Relaxed structures from a DFT study of a Si vacancy near the interface of HfSiO4 on Si(001)

They can include metastable forms and reference structures, such as a clean host or a free molecule. Learned potentials proposed many of the starting structures, and made any amorphous part.

A periodic cell (H4Hf19O88Si122), relaxed in r2SCAN:
233
Lattice="10.8885 0 0 0 10.8885 0 -1.2979 0.0441 32.6726" pbc="T T T"
O 1.201 3.94 0.114
O 3.592 6.824 0.103
O 9.259 1.434 0.18
Si 0.248 5.232 0.486
Si 4.823 5.776 0.459
Si 5.617 10.247 0.467
Si 10.361 0.348 0.725
Si 8.108 2.505 0.655
Si 2.543 7.935 0.74
Si 7.428 8.655 0.666
Si 2.273 2.887 0.801
Si 6.478 1.246 1.791
Si 9.321 4.19 1.768
Si 6.444 6.877 1.837
Si 3.845 4.159 1.945
Si 3.835 9.535 1.885
Si 9.188 9.578 1.925
Si 1.036 1.418 2.107
Si 1.1 6.741 2.087
Si 7.886 5.494 3.139
Si 5.194 2.691 3.193
Si 7.849 0.038 3.319
Si 10.56 2.855 3.345
Si 5.115 8.16 3.325
Si 10.559 8.18 3.267
Si 2.477 10.891 3.286
Si 2.499 5.443 3.422
Si 3.828 1.387 4.64
Si 6.56 4.09 4.555
Si 9.197 6.82 4.618
Si 1.077 9.536 4.622
Si 9.194 1.438 4.668
Si 1.081 4.108 4.73
Si 3.81 6.84 4.75
Si 6.498 9.544 4.67
Si 10.607 0.053 5.967
Si 2.445 2.708 6.029
Si 5.207 5.431 5.99
Si 10.579 5.487 6.024
Si 7.869 8.181 6.011
Si 5.174 0.035 6.051
Si 7.842 2.771 6.051
Si 2.418 8.216 6.051
Si 9.247 9.58 7.333
Si 1.073 1.365 7.398
Si 3.823 4.082 7.354
Si 9.242 4.102 7.404
Si 1.051 6.847 7.386
Si 6.529 6.807 7.379
Si 3.785 9.586 7.415
Si 6.509 1.401 7.471
Si 2.454 5.458 8.681
Si -0.305 8.233 8.714
Si 5.166 8.193 8.726
Si 2.411 0.033 8.807
Si 7.971 0.04 8.789
Si -0.267 2.739 8.777
Si 5.069 2.737 8.83
Si 7.877 5.454 8.755
Si 6.531 4.063 10.116
Si 1.096 4.15 10.092
Si 3.814 6.783 10.052
Si 9.21 6.896 10.054
Si 1.073 9.515 10.139
Si 6.521 9.589 10.08
Si 9.4 1.336 10.247
Si 3.62 1.448 10.27
Si 5.138 0.066 11.43
Si 5.163 5.451 11.438
Si -0.281 5.561 11.356
Si 2.453 8.107 11.417
Si 7.901 2.687 11.471
Si 7.862 8.213 11.451
Si 2.186 2.845 11.747
Si -0.04 10.852 11.732
Si 9.32 4.128 12.653
Si 3.789 9.537 12.703
Si 1.075 6.808 12.839
Si 6.503 6.826 12.787
Si 9.251 9.529 12.833
Si 6.493 1.357 12.866
Si 3.816 4.151 12.864
Si 0.16 2.785 13.572
Si 2.134 10.861 13.724
Si 7.877 5.365 14.068
Si 5.111 2.716 14.238
Si 2.507 5.529 14.235
Si -0.346 8.127 14.195
Si 5.174 8.278 14.167
Si 7.914 10.905 14.205
Si 9.566 1.517 15.021
Si 3.496 1.3 15.307
Si 1.085 4.038 15.343
Si 1.138 9.536 15.367
Si 9.075 6.807 15.458
Si 6.62 4.008 15.566
Si 3.9 6.878 15.573
Si 6.545 9.548 15.677
Si -0.124 0.218 16.524
Si -0.473 5.285 16.544
Si 8.492 2.921 16.658
Si 5.663 5.837 16.716
Si 4.821 10.806 16.728
Si 2.002 2.429 16.821
Si 2.743 8.523 16.795
Si 7.308 7.564 16.879
O 9.408 4.175 17.218
O 0.879 1.28 17.352
O 3.836 9.647 17.493
H 9.874 10.415 17.487
O 0.392 6.116 17.638
O 8.37 1.919 17.915
O 5.246 0.895 17.989
H 5.29 5.505 18.113
O 2.046 8.225 18.247
O 2.406 2.958 18.299
O 7.602 7.558 18.491
Hf 0.583 7.138 19.27
Si 4.747 1.01 19.525
O 3.122 0.632 19.581
O 9.917 8.543 19.723
O -0.305 0.419 19.781
Hf 8.853 1.691 19.847
Hf 1.512 2.088 19.908
O 9.794 5.871 19.944
Hf 3.185 9.41 19.857
O 4.147 7.726 20.032
O -0.119 3.251 20.083
O 7.506 0.38 20.207
O 5.075 2.437 20.185
O 4.333 5.042 20.224
O 8.313 3.601 20.319
O 1.945 6.242 20.295
Hf 8.237 7.287 20.336
O 1.27 9.184 20.336
O 5.199 10.539 20.37
Si -0.228 9.818 20.468
Si 9.689 4.367 20.643
Si 3.518 6.369 20.699
O 2.689 3.161 21.033
Si 4.231 3.61 20.971
O 7.598 8.997 21.227
Si 6.613 10.37 21.362
O 7.033 6.224 21.625
O 1.37 0.948 21.839
O 9.323 1.65 22.026
O 3.176 9.774 22.014
O -0.644 9.894 22.026
O 9.902 4.714 22.224
O 3.631 6.59 22.278
O 9.285 7.355 22.306
O 4.883 3.875 22.47
O 5.727 9.254 22.547
O 6.894 0.591 22.564
Si 2.649 0.301 22.673
O 3.809 1.365 22.898
Si 8.011 1.678 23.043
Si 9.645 6.018 23.168
Hf 7.337 8.02 23.158
Hf -0.202 0.395 23.258
O 7.342 3.127 23.297
Hf 6.541 5.045 23.297
Hf 4.126 8.208 23.297
O 5.734 6.986 23.872
O 8.244 5.896 24.019
O 2.072 7.991 23.978
O 0.049 6.155 24.108
O 1.83 10.892 24.055
Hf 4.547 2.691 24.176
O 8.882 1.001 24.286
O 7.827 9.157 24.627
Si 1.327 6.815 24.831
O -0.256 10.036 24.917
O 5.671 1.324 24.988
O 5.617 4.387 25.144
O 2.426 5.67 25.198
O 3.951 9.208 25.151
O 2.996 3.123 25.321
Hf 1.718 9.436 25.685
Hf 8.847 10.343 25.764
O 0.925 7.682 26.142
Si 2.515 4.4 26.201
Si 5.894 1.107 26.554
Si 4.503 9.271 26.681
O 7.432 0.695 26.897
O -1.066 1.184 26.934
O 1.06 4.286 26.934
O 5.63 8.166 27.056
O 5.044 10.738 27.051
Hf 5.698 4.427 27.192
O 1.193 10.642 27.174
O 5.6 2.5 27.287
O 3.581 4.622 27.437
O 8.972 9.192 27.379
O 3.141 9.104 27.521
O 7.614 4.711 27.732
Si 0.201 0.778 27.801
O 1.125 2.014 28.39
O 5.184 6.141 28.647
Si 5.792 7.651 28.611
Hf 8.399 1.099 28.66
Hf 0.593 4.098 28.78
O 9.562 3.206 28.879
Si 8.472 8.896 28.88
Si 8.636 4.596 28.983
O 7.381 7.683 28.97
O 3.524 0.837 29.071
O -0.934 5.61 29.065
O -0.593 0.296 29.167
O 7.836 10.269 29.45
Si 2.297 1.695 29.58
O 5.239 3.801 29.563
O 4.905 8.567 29.586
Hf 3.679 5.044 29.713
O 1.61 5.719 29.65
Hf 3.344 9.772 29.677
O 7.168 2.072 29.776
O -1.095 8.508 29.81
O 2.399 3.309 29.891
O 1.604 8.785 29.932
O 7.716 4.548 30.328
Si 6.545 3.393 30.436
Hf 0.163 7.015 30.409
O 1.555 0.683 30.619
Hf 0.18 10.108 30.744
O 3.964 5.39 31.607
O 3.837 10.25 31.585
O -0.947 6.091 31.743
O 6.128 3.181 31.975
H 6.56 8.288 31.973
O 0.401 8.425 32.066
O -1.035 10.795 32.077
H 1.673 2.214 32.385

A periodic cell (H4Hf19O88Si122), relaxed in r2SCAN:
233
Lattice="10.8885 0 0 0 10.8885 0 -1.2979 0.0441 32.6726" pbc="T T T"
O 1.215 3.893 0.102
O 3.6 6.782 0.094
O 9.262 1.393 0.168
Si 0.273 5.19 0.485
Si 4.837 5.743 0.47
Si 5.645 10.216 0.492
Si 10.367 0.311 0.72
Si 8.123 2.47 0.654
Si 7.441 8.607 0.661
Si 2.291 2.84 0.786
Si 2.565 7.898 0.754
Si 6.501 1.207 1.797
Si 9.343 4.145 1.767
Si 6.461 6.832 1.838
Si 3.862 4.108 1.931
Si 3.858 9.492 1.893
Si 9.206 9.525 1.909
Si 1.058 1.364 2.091
Si 1.12 6.693 2.088
Si 7.898 5.441 3.135
Si 5.204 2.64 3.189
Si 10.589 2.798 3.329
Si 5.131 8.107 3.324
Si 10.568 8.125 3.259
Si 2.481 10.831 3.286
Si 7.869 10.868 3.308
Si 2.518 5.384 3.411
Si 6.575 4.03 4.547
Si 3.83 1.335 4.627
Si 9.235 1.366 4.641
Si 9.209 6.766 4.613
Si 1.091 9.458 4.623
Si 1.099 4.053 4.718
Si 3.829 6.776 4.736
Si 6.513 9.489 4.658
Si 2.452 2.654 6.024
Si 7.89 2.702 6.004
Si 5.215 5.37 5.981
Si 10.596 5.426 6.009
Si 2.424 8.115 6.049
Si 7.874 8.123 6.002
Si 5.172 10.862 6.021
Si 10.623 10.862 5.961
Si 9.261 9.497 7.332
Si 1.079 1.3 7.381
Si 6.551 1.334 7.386
Si 3.823 4.035 7.352
Si 9.275 4.028 7.376
Si 1.064 6.741 7.411
Si 6.54 6.739 7.367
Si 3.782 9.51 7.377
Si 5.165 2.691 8.722
Si 7.911 5.377 8.716
Si -0.291 8.142 8.718
Si 5.15 8.116 8.694
Si 7.958 10.869 8.74
Si -0.267 2.655 8.772
Si 2.424 5.325 8.758
Si 2.419 10.847 8.763
Si 3.779 6.744 10.048
Si 6.556 9.479 10.017
Si 3.787 1.36 10.085
Si 6.558 4.02 10.08
Si 9.268 6.734 10.059
Si 1.022 9.502 10.117
Si 9.343 1.28 10.209
Si 1.126 3.906 10.215
Si 5.181 10.86 11.331
Si -0.253 5.385 11.435
Si 5.182 5.42 11.378
Si 2.412 8.118 11.39
Si 7.875 8.093 11.373
Si 7.872 2.635 11.481
Si 2.472 2.507 11.693
Si -0.126 10.876 11.678
Si 3.663 9.672 12.637
Si 6.396 6.89 12.739
Si 9.203 9.448 12.719
Si 6.426 1.303 12.825
Si 3.885 4.061 12.755
Si 9.132 4.157 12.758
Si 1.048 6.793 12.802
Si 2.05 0.422 13.356
Si 2.574 5.505 14.045
Si 7.731 5.5 14.079
Si 5.024 8.332 14.077
Si 7.708 10.668 14.075
Si 5.102 2.698 14.241
Si -0.342 8.173 14.15
Si 10.208 3.082 14.544
Si 1.172 9.771 15.036
Si 9.111 1.136 15.248
Si 3.471 1.308 15.282
Si 1.274 4.107 15.313
Si 3.811 6.917 15.481
Si 9.061 6.864 15.468
Si 6.486 4.096 15.553
Si 6.377 9.467 15.678
O 9.548 3.788 16.19
Si -0.427 5.255 16.373
Si -0.12 0.126 16.496
Si 8.185 2.789 16.595
Si 2.553 8.594 16.59
Si 5.543 5.908 16.709
Si 4.666 10.766 16.739
Si 1.99 2.425 16.801
Si 7.263 7.56 16.918
O 0.771 1.35 17.186
O 3.583 9.658 17.5
H 10.176 10.186 17.575
O 1.515 7.986 17.674
O -0.006 5.604 17.876
O 5.204 0.839 17.998
O 8.357 2.379 18.13
H 5.129 5.54 18.082
O 2.311 2.942 18.313
O 7.587 7.601 18.535
Hf 0.496 7.063 19.077
Si 4.769 1.125 19.527
O 3.154 0.762 19.655
O 4.047 7.801 19.712
O 9.982 8.575 19.724
O -0.28 0.533 19.792
Hf 8.887 1.819 19.964
Hf 1.522 2.206 20.002
O 1.389 9.349 20.036
O 5.11 2.568 20.144
O 9.725 5.942 20.105
O 1.925 6.291 20.116
Hf 3.321 9.583 20.059
O 7.535 0.483 20.245
O -0.135 3.348 20.218
O 4.36 5.155 20.207
Hf 8.262 7.388 20.382
Si -0.123 9.885 20.372
O 5.232 10.679 20.442
Si 3.487 6.494 20.517
O 8.302 3.672 20.587
Si 9.681 4.457 20.82
Si 4.28 3.733 20.972
O 2.738 3.289 21.064
O 7.647 9.108 21.296
Si 6.661 10.47 21.401
O 7.064 6.321 21.677
O 1.407 1.07 21.919
O -0.421 9.907 21.963
O 9.359 1.661 22.104
O 3.592 6.872 22.07
O 3.159 9.874 22.092
O 9.95 4.814 22.385
O 9.288 7.469 22.411
O 4.944 3.971 22.469
O 6.923 0.648 22.628
O 5.713 9.302 22.552
Si 2.675 0.427 22.759
O 3.872 1.451 22.914
Si 8.052 1.711 23.131
Hf 7.332 8.08 23.199
Hf -0.161 0.382 23.283
Hf 6.598 5.091 23.329
Si 9.66 6.143 23.282
O 7.372 3.153 23.399
Hf 4.149 8.245 23.353
O 5.7 7.005 23.876
O 1.864 0.099 24.131
O 8.239 6.001 24.102
O 2.119 8.021 24.05
Hf 4.639 2.756 24.205
O 0.039 6.275 24.246
O 8.93 1.005 24.343
O 7.801 9.212 24.676
Si 1.369 6.862 24.924
O -0.216 10.009 24.923
O 5.702 1.341 25.013
O 5.663 4.448 25.165
O 2.453 5.684 25.215
O 3.992 9.291 25.189
O 3.066 3.154 25.326
Hf 1.788 9.475 25.748
Hf 8.9 10.343 25.806
Si 2.557 4.412 26.219
O 1.023 7.721 26.249
Si 5.944 1.135 26.578
Si 4.555 9.32 26.718
O 7.479 0.712 26.915
O 1.101 4.283 26.945
O -1.028 1.186 26.962
O 5.669 8.197 27.075
O 5.097 10.777 27.103
Hf 5.742 4.466 27.23
O 1.217 10.652 27.223
O 5.655 2.538 27.29
O 9.015 9.182 27.405
O 3.617 4.638 27.454
O 3.186 9.147 27.545
Si 0.229 0.794 27.845
O 7.657 4.736 27.756
O 1.16 2.026 28.418
Si 5.824 7.674 28.632
Hf 8.429 1.104 28.69
O 5.212 6.166 28.657
Hf 0.629 4.105 28.796
O 9.596 3.211 28.898
Si 8.508 8.894 28.908
Si 8.675 4.604 29.008
O 7.412 7.687 28.991
O 3.574 0.859 29.093
O -0.895 5.614 29.076
O -0.567 0.309 29.204
O 7.866 10.268 29.463
Si 2.34 1.704 29.602
O 5.284 3.827 29.557
O 4.938 8.591 29.602
Hf 3.707 5.055 29.729
O 1.647 5.723 29.656
Hf 3.373 9.794 29.713
O 7.189 2.079 29.784
O -1.059 8.506 29.833
O 2.436 3.318 29.913
O 1.645 8.778 29.951
Si 6.573 3.4 30.45
O 7.753 4.548 30.35
Hf 0.203 7.011 30.434
O 1.604 0.663 30.618
Hf 0.217 10.095 30.764
O 3.999 5.375 31.616
O 3.865 10.249 31.607
O -0.907 6.062 31.746
O 6.142 3.168 31.98
H 6.556 8.241 31.962
O 0.426 8.411 32.082
O -1.023 10.773 32.069
H 1.689 2.179 32.363

A periodic cell (H4Hf19O88Si122, charge +1, net moment 1 μB), relaxed in r2SCAN:
233
Lattice="10.8885 0 0 0 10.8885 0 -1.2979 0.0441 32.6726" pbc="T T T"
O 1.16 3.911 0.097
O 3.566 6.803 0.093
O 9.218 1.41 0.157
Si 4.798 5.758 0.44
Si 0.224 5.217 0.459
Si 5.594 10.228 0.456
Si 8.077 2.487 0.632
Si 7.397 8.629 0.645
Si 10.326 0.329 0.694
Si 2.521 7.917 0.728
Si 2.231 2.859 0.782
Si 9.292 4.169 1.743
Si 6.448 1.227 1.768
Si 6.412 6.857 1.821
Si 3.81 4.135 1.912
Si 3.809 9.514 1.872
Si 9.158 9.556 1.892
Si 0.986 1.392 2.088
Si 1.074 6.718 2.066
Si 7.849 5.466 3.108
Si 5.154 2.666 3.16
Si 10.525 8.155 3.231
Si 7.814 0.011 3.287
Si 10.513 2.829 3.324
Si 5.083 8.134 3.308
Si 2.431 10.864 3.253
Si 2.468 5.414 3.393
Si 6.515 4.068 4.521
Si 3.771 1.369 4.592
Si 9.143 1.409 4.646
Si 9.155 6.803 4.574
Si 1.038 9.5 4.591
Si 6.462 9.524 4.639
Si 1.043 4.081 4.691
Si 3.78 6.804 4.725
Si 10.564 0.014 5.925
Si 5.105 0.015 5.989
Si 2.405 2.692 5.996
Si 7.773 2.739 6.022
Si 5.176 5.402 5.975
Si 10.54 5.465 5.968
Si 2.387 8.176 6.022
Si 7.828 8.151 5.976
Si 1.038 1.328 7.335
Si 3.779 4.059 7.335
Si 9.178 4.114 7.333
Si 0.999 6.805 7.344
Si 9.201 9.543 7.289
Si 6.381 1.387 7.419
Si 6.494 6.787 7.358
Si 3.759 9.553 7.368
Si -0.341 2.698 8.673
Si 2.442 5.443 8.68
Si 7.838 5.428 8.741
Si -0.345 8.176 8.672
Si 5.127 8.17 8.709
Si 2.372 10.879 8.746
Si 7.838 10.898 8.66
Si 4.97 2.717 8.858
Si 0.957 4.162 9.945
Si 9.19 1.347 10.037
Si 9.201 6.842 10.041
Si 1.026 9.477 10.048
Si 6.503 9.557 10.044
Si 6.463 4.066 10.098
Si 3.767 6.81 10.072
Si 3.506 1.372 10.294
Si -0.236 0.055 11.355
Si 5.146 0.052 11.429
Si 7.852 2.701 11.425
Si -0.257 5.511 11.41
Si 5.165 5.494 11.432
Si 2.43 8.176 11.437
Si 7.901 8.231 11.459
Si 1.449 1.5 12.22
Si 9.279 4.1 12.658
Si 3.872 9.524 12.746
Si 1.104 6.821 12.837
Si 6.54 6.842 12.792
Si 9.298 9.61 12.786
Si 6.503 1.365 12.854
Si 3.932 4.213 12.927
Si 0.009 2.776 13.722
Si 2.507 0.133 13.9
Si 7.916 5.403 14.061
Si 7.918 0.019 14.196
Si 2.518 5.522 14.237
Si -0.274 8.216 14.154
Si 5.224 8.251 14.184
Si 5.209 2.767 14.267
Si 9.494 1.5 15.135
Si 1.224 9.639 15.32
Si 1.116 4.035 15.369
Si 9.147 6.856 15.423
Si 3.708 1.402 15.483
Si 6.681 4.078 15.592
Si 3.91 6.895 15.595
Si 6.596 9.536 15.687
Si -0.072 0.226 16.547
Si -0.426 5.322 16.548
Si 8.499 2.97 16.727
Si 5.69 5.879 16.736
Si 2.784 8.592 16.803
Si 4.951 10.825 16.815
Si 2.058 2.462 16.874
Si 7.377 7.568 16.884
O 9.438 4.231 17.226
O 0.943 1.293 17.337
O 3.907 9.677 17.502
H 9.995 10.37 17.529
O 0.421 6.181 17.626
O 8.379 1.979 17.984
O 5.393 0.871 18.091
H 5.342 5.53 18.134
O 2.052 8.307 18.235
O 2.414 3.006 18.35
O 7.675 7.565 18.49
Hf 0.616 7.186 19.276
O 3.181 0.669 19.595
Si 4.813 1.031 19.592
O 9.947 8.578 19.747
O -0.269 0.45 19.809
Hf 8.885 1.717 19.91
Hf 3.22 9.451 19.909
Hf 1.554 2.125 19.977
O 9.845 5.901 19.961
O 4.181 7.759 20.005
O -0.078 3.278 20.12
O 5.12 2.473 20.225
O 4.378 5.071 20.233
O 7.534 0.406 20.259
O 1.991 6.274 20.264
O 8.355 3.637 20.354
Hf 8.276 7.307 20.362
O 1.302 9.205 20.362
O 5.227 10.562 20.45
Si -0.195 9.848 20.497
Si 9.733 4.401 20.671
Si 3.559 6.405 20.686
Si 4.276 3.65 21.001
O 2.732 3.205 21.079
O 7.626 9.011 21.253
Si 6.65 10.385 21.416
O 7.074 6.239 21.641
O 1.413 0.969 21.867
O 3.203 9.791 22.045
O 9.359 1.677 22.064
O -0.608 9.923 22.053
O 9.943 4.742 22.251
O 3.655 6.636 22.262
O 9.323 7.378 22.321
O 4.922 3.912 22.498
O 6.938 0.6 22.618
O 5.762 9.266 22.588
Si 2.689 0.322 22.709
O 3.852 1.385 22.907
Si 8.05 1.695 23.086
Si 9.683 6.045 23.191
Hf 7.371 8.025 23.183
Hf -0.163 0.414 23.298
O 7.379 3.143 23.334
Hf 6.58 5.057 23.324
Hf 4.162 8.217 23.329
O 5.761 6.987 23.891
O 8.278 5.929 24.039
O 2.109 8.006 24.008
O 0.083 6.179 24.132
O 1.867 10.919 24.089
Hf 4.576 2.711 24.198
O 8.928 1.02 24.322
O 7.858 9.169 24.642
Si 1.361 6.829 24.858
O -0.221 10.044 24.941
O 5.683 1.33 25.004
O 5.642 4.4 25.16
O 2.456 5.678 25.213
O 3.982 9.235 25.168
O 3.014 3.128 25.331
Hf 1.749 9.446 25.712
Hf 8.876 10.349 25.785
Si 2.528 4.403 26.21
O 0.96 7.692 26.171
Si 5.914 1.116 26.568
Si 4.535 9.287 26.695
O 7.453 0.702 26.903
O -1.047 1.188 26.945
O 1.068 4.289 26.932
O 5.656 8.179 27.069
O 5.065 10.752 27.081
Hf 5.713 4.438 27.209
O 1.206 10.629 27.216
O 5.625 2.51 27.299
O 8.981 9.191 27.391
O 3.587 4.619 27.452
O 3.167 9.11 27.529
O 7.625 4.724 27.745
Si 0.214 0.78 27.817
O 1.138 2.019 28.396
O 5.187 6.153 28.65
Si 5.801 7.66 28.624
Hf 8.408 1.107 28.669
Hf 0.6 4.098 28.778
O 9.569 3.211 28.889
Si 8.474 8.901 28.89
Si 8.644 4.602 28.995
O 7.387 7.687 28.993
O 3.538 0.842 29.082
O -0.926 5.615 29.068
O -0.59 0.307 29.181
O 7.841 10.276 29.457
Si 2.308 1.698 29.587
O 5.248 3.813 29.552
O 1.616 5.722 29.644
O 4.909 8.575 29.597
Hf 3.679 5.049 29.699
Hf 3.341 9.771 29.662
O 7.172 2.075 29.785
O -1.089 8.513 29.814
O 2.405 3.313 29.901
O 1.603 8.775 29.931
O 7.723 4.549 30.341
Si 6.546 3.398 30.431
Hf 0.166 7.015 30.394
O 1.563 0.679 30.618
Hf 0.186 10.105 30.739
O 3.963 5.384 31.601
O 3.817 10.24 31.583
O -0.953 6.088 31.732
O 6.102 3.182 31.965
H 6.524 8.258 31.952
O 0.387 8.423 32.064
O -1.048 10.785 32.063
H 1.624 2.17 32.374

A periodic cell (H4Hf19O88Si122, charge +1, net moment 1 μB), relaxed in r2SCAN:
233
Lattice="10.8885 0 0 0 10.8885 0 -1.2979 0.0441 32.6726" pbc="T T T"
O 1.169 3.929 0.099
O 3.568 6.816 0.092
O 9.224 1.428 0.162
Si 4.8 5.771 0.447
Si 0.226 5.229 0.467
Si 5.598 10.243 0.461
Si 8.081 2.502 0.639
Si 7.402 8.647 0.65
Si 10.331 0.346 0.703
Si 2.523 7.93 0.732
Si 2.243 2.878 0.782
Si 9.296 4.186 1.748
Si 6.452 1.243 1.775
Si 6.417 6.872 1.822
Si 3.815 4.152 1.923
Si 3.812 9.53 1.874
Si 9.162 9.572 1.901
Si 1.001 1.411 2.088
Si 1.076 6.734 2.072
Si 7.855 5.485 3.114
Si 5.161 2.684 3.169
Si 10.53 8.173 3.241
Si 7.822 0.03 3.295
Si 10.53 2.851 3.324
Si 5.089 8.151 3.309
Si 2.437 10.879 3.26
Si 2.473 5.434 3.402
Si 6.526 4.084 4.527
Si 3.779 1.385 4.601
Si 9.167 1.429 4.642
Si 9.163 6.817 4.585
Si 1.047 9.519 4.601
Si 6.468 9.539 4.643
Si 1.049 4.106 4.707
Si 3.784 6.829 4.73
Si 10.58 0.039 5.936
Si 5.112 0.025 5.995
Si 2.412 2.71 6.004
Si 7.809 2.764 6.014
Si 5.179 5.422 5.971
Si 10.542 5.489 5.99
Si 2.384 8.192 6.034
Si 7.836 8.171 5.981
Si 3.785 4.084 7.337
Si 9.221 9.561 7.295
Si 1.041 1.36 7.359
Si 6.433 1.395 7.39
Si 9.205 4.11 7.359
Si 1.016 6.822 7.375
Si 6.499 6.803 7.357
Si 3.751 9.571 7.381
Si 7.862 0.016 8.67
Si -0.31 2.739 8.716
Si 2.415 5.432 8.693
Si 7.851 5.454 8.733
Si -0.332 8.221 8.699
Si 5.124 8.177 8.704
Si 2.388 0.032 8.763
Si 5.048 2.738 8.791
Si 9.205 6.863 10.045
Si 6.507 9.557 10.038
Si 9.214 1.368 10.063
Si 1.063 4.082 10.097
Si 6.481 4.084 10.087
Si 3.756 6.802 10.053
Si 1.042 9.544 10.102
Si 3.633 1.415 10.221
Si 5.169 0.063 11.392
Si 7.852 2.712 11.431
Si 5.108 5.447 11.424
Si -0.276 5.527 11.361
Si 2.411 8.156 11.429
Si 7.837 8.181 11.429
Si -0.357 10.871 11.434
Si 2.211 2.742 11.738
Si 9.317 4.088 12.641
Si 3.85 9.54 12.677
Si 6.497 1.363 12.845
Si 1.076 6.801 12.826
Si 6.49 6.79 12.766
Si 9.204 9.532 12.796
Si 3.796 4.119 12.867
Si 0.132 2.692 13.601
Si 2.519 10.9 14.014
Si 7.913 5.375 14.065
Si -0.315 8.171 14.143
Si 5.181 2.762 14.236
Si 2.503 5.519 14.23
Si 5.196 8.261 14.178
Si 7.901 10.902 14.193
Si 9.539 1.487 15.055
Si 1.097 4.005 15.328
Si 1.166 9.569 15.346
Si 9.123 6.831 15.433
Si 3.685 1.406 15.471
Si 6.663 4.043 15.575
Si 3.898 6.878 15.574
Si 6.58 9.529 15.675
Si -0.1 0.212 16.535
Si -0.441 5.29 16.537
Si 8.507 2.929 16.686
Si 5.676 5.854 16.722
Si 2.766 8.55 16.816
Si 4.923 10.801 16.81
Si 2.027 2.453 16.871
Si 7.354 7.554 16.884
O 9.428 4.192 17.208
O 0.924 1.271 17.316
O 3.876 9.658 17.483
H 9.939 10.382 17.512
O 0.419 6.129 17.621
O 8.4 1.926 17.937
O 5.359 0.852 18.082
H 5.306 5.513 18.116
O 2.045 8.265 18.248
O 2.386 2.985 18.349
O 7.643 7.553 18.489
Hf 0.599 7.146 19.272
O 3.158 0.647 19.594
Si 4.788 1.011 19.59
O 9.936 8.549 19.735
O -0.282 0.421 19.799
Hf 8.871 1.687 19.885
O 9.82 5.874 19.948
Hf 3.202 9.431 19.936
Hf 1.538 2.106 19.986
O 4.163 7.739 20.012
O -0.096 3.256 20.113
O 7.513 0.386 20.24
O 5.099 2.453 20.22
O 4.361 5.052 20.234
O 8.336 3.605 20.324
O 1.972 6.249 20.275
Hf 8.256 7.287 20.36
O 1.285 9.177 20.369
O 5.208 10.543 20.444
Si -0.212 9.82 20.492
Si 9.707 4.374 20.657
Si 3.542 6.383 20.694
Si 4.262 3.632 21.004
O 2.717 3.188 21.081
O 7.615 8.995 21.247
Si 6.635 10.367 21.409
O 7.058 6.221 21.636
O 1.399 0.95 21.867
O 9.343 1.653 22.042
O -0.629 9.901 22.047
O 3.19 9.778 22.052
O 9.913 4.719 22.237
O 3.643 6.615 22.268
O 9.311 7.358 22.309
O 4.911 3.893 22.498
O 6.923 0.589 22.604
O 5.75 9.249 22.582
Si 2.674 0.31 22.716
O 3.835 1.373 22.911
Si 8.039 1.681 23.07
Si 9.67 6.026 23.179
Hf 7.363 8.012 23.183
Hf -0.181 0.391 23.294
O 7.377 3.132 23.318
Hf 6.57 5.039 23.327
Hf 4.155 8.199 23.335
O 5.754 6.975 23.893
O 8.269 5.918 24.034
O 2.099 7.995 24.003
O 0.077 6.16 24.11
O 1.849 10.906 24.092
Hf 4.558 2.702 24.206
O 8.915 1.008 24.308
O 7.847 9.163 24.636
Si 1.349 6.816 24.848
O -0.239 10.029 24.936
O 5.676 1.324 25.001
O 5.632 4.387 25.156
O 2.446 5.668 25.205
O 3.972 9.222 25.165
O 2.998 3.119 25.336
Hf 1.737 9.431 25.716
Hf 8.862 10.342 25.787
Si 2.517 4.4 26.212
O 0.94 7.676 26.16
Si 5.903 1.11 26.567
Si 4.521 9.28 26.695
O 7.441 0.697 26.902
O -1.059 1.183 26.94
O 1.057 4.292 26.934
O 5.644 8.173 27.067
O 5.052 10.745 27.073
Hf 5.702 4.433 27.215
O 1.19 10.627 27.206
O 5.611 2.505 27.294
O 3.58 4.62 27.448
O 8.97 9.184 27.389
O 3.149 9.106 27.523
O 7.616 4.721 27.743
Si 0.203 0.78 27.813
O 1.129 2.018 28.39
Si 5.792 7.658 28.625
Hf 8.399 1.107 28.669
O 5.178 6.151 28.652
Hf 0.591 4.1 28.781
O 9.561 3.211 28.886
Si 8.466 8.898 28.891
Si 8.637 4.603 28.993
O 7.378 7.685 28.992
O 3.528 0.842 29.073
O -0.933 5.615 29.068
O -0.598 0.308 29.179
O 5.242 3.813 29.549
O 7.833 10.275 29.453
Si 2.3 1.698 29.581
O 1.609 5.723 29.647
O 4.9 8.576 29.592
Hf 3.671 5.05 29.707
Hf 3.335 9.777 29.674
O 7.163 2.076 29.782
O -1.096 8.515 29.815
O 2.398 3.312 29.896
O 1.598 8.78 29.933
O 7.715 4.551 30.338
Si 6.539 3.4 30.432
Hf 0.161 7.019 30.401
O 1.558 0.68 30.614
Hf 0.177 10.109 30.743
O 3.957 5.388 31.604
O 3.82 10.252 31.584
O -0.958 6.097 31.735
O 6.101 3.188 31.967
H 6.53 8.279 31.956
O 0.385 8.43 32.066
O -1.05 10.799 32.066
H 1.641 2.2 32.37
